PBEsol run on Co2NiPd5 (space group P2/m) finished: mean atomic volume = 13.2 A^3/atom
r2SCAN run on ordered Zr0.5Ti0.5Sb (space group P2_1) finished: min. internuclear distance = 2.836 Å
optB88-vdW run on AlGa5Sb6 (space group Pm), neutral gallium-on-antimony antisite (site 3 of 6), 24-atom supercell, referenced to the pure elements (remark: doubtful: it includes the strain energy of another functional's geometry) finished: defect formation enthalpy ΔH_f = 1.04 eV
HSE06 run on YGa3Al2 (space group P-3m1), (11-20) surface, 4.5 Å film (remark: doubtful: it includes the strain energy of another functional's geometry) finished: surface energy σ = 0.94 J m-2
r2SCAN run on RhNi5MnTa (space group Pmmm) finished: mass per unit volume = 10.82 g/cm^3, average nearest-neighbor distance ⟨d_NN⟩ = 2.532 Å, unit-cell parameter a = 3.655 Å, b-axis length = 5.137 Å, lattice constant c = 5.168 Å, mean bond length at the Rh site for 12-fold coordination = 2.600 Å
DD-RSH-CAM run on Mg4Zn2S4TeSe (space group Cm) finished: computed band-gap energy = 4.15 eV
HSE06 run on Fr3YLu2S6 (space group C2/m) finished: Θ_D (elastic) = 226.7 K
HSE06 run on AlIn5N5As (space group P1), neutral indium-site vacancy (site 3 of 5), 24-atom simulation cell (remark: doubtful: a missing or small moment may come from starting with too little spin, or none) finished: N(E) within ~0.4 eV of E_F = 0.238 states/eV per atom
r2SCAN run on Sn2CuNi (space group P-3m1), aluminum atom occupying a tin lattice site, 1/18 substitution finished: unit-cell parameter a = 4.004 Å, lattice constant c = 5.051 Å, mean distance between the dopant and its 6 nearest neighbours = 2.575 Å, volume change per atom = -0.959 %
LDA run on Sn4Pt2Mn (space group R-3m) finished: net magnetization = 0.52 μB/atom
r2SCAN run on RhKF6 (space group R-3), (11-20) surface plane, 7.5 Å slab finished: IP = 8.22 eV
PBEsol+D3 run on Tl2O2ClBr (space group Pmm2), ultrathin sheet, thickness of 2 layers finished: computed band-gap energy = 0.78 eV
PBEsol run on Pt6LaGe3Si (space group P-6m2) finished: N(E) within ~0.4 eV of E_F = 0.403 states/eV per atom
MACE-MPA-0 (machine-learned potential) run on CsAgSnCl6 (space group P312) finished: bulk modulus = 10 GPa
WC run on FeNa2Se2 (space group Ibam), gallium atom occupying an iron lattice site, 1/6 substitution (remark: not the ground state) finished: computed gap between the highest occupied and lowest unoccupied levels = 0.000 eV
LDA run on CrRh3 (space group Pm-3m), (111) surface, 8.6 Å film finished: N(E) within ~0.2 eV of E_F = 1.299 states/eV per atom, spin polarization around the Fermi energy = 22.64 %, maximum local spin moment = 2.528 μ_B